Computed values

γ-MgH2 (space group Pbcn), started as Pbcn by PET-OMAD-S (machine-learned potential) => VRH shear modulus G 30.15 GPa, Young's modulus (Voigt–Reuss–Hill average) 75.30 GPa, energy relative to the rutile phase -0.51 meV per atom, Poisson's ratio νH in the Hill approximation 0.249, longitudinal wave speed cL in a polycrystal 7.798 km/s, isotropic aggregate VS 4.511 km/s
YScN2 (space group Cmmm) by DFT (PBEsol) => VRH shear modulus G 137.2 GPa, Young's modulus (Voigt–Reuss–Hill average) 330.6 GPa, Poisson's ratio νH in the Hill approximation 0.205, longitudinal wave speed cL in a polycrystal 8.389 km/s, isotropic aggregate VS 5.110 km/s, Debye temperature from elastic wave velocities 718.5 K